Computed values

Q: What does r2SCAN+rVV10 give for MoCl5 adsorbed on a full inhibitor layer of diethyl sulfide (bound by Et2S → C2H5S* + C2H5*; 2.7 per nm²) on W(110) (clean surface) (1.48 nm² cell) (remark: the inhibitors move aside, over an unknown barrier)?
A: The d_min(Cl_molecule–W_surface) is 2.46 Å, the d_min(Mo_molecule–W_surface) is 2.68 Å, the Δz of the precursor's Mo from the undisturbed layer's top heavy atom, positive above it is -2.1 Å and the Q_Bader(adsorbate) is -1.93 e.